First-principles data

compound & case & theory & remark & Ga 2p core-level binding energy shift relative to the Ga average in the defect-free film [eV] \\
\hline
low-density amorphous InGaZnO₄ (5.24 g/cm³) & Ga atom (with a share of the trapped electrons; neighbours O at 1.85, 1.96 and 2.06 Å; nearest metal Zn at 2.41 Å; 1.71 Å from the defect) at an O vacancy (charge 0; the missing O was bonded to 2 Ga and 1 Zn; nearest metals Ga at 1.7 Å, Ga at 1.8 Å, Zn at 1.9 Å, Zn at 2.9 Å and Zn at 3.6 Å) & HSE06 ΔSCF on r²SCAN geometries & not checked against measurements; a learned potential made the glass & -0.53 \\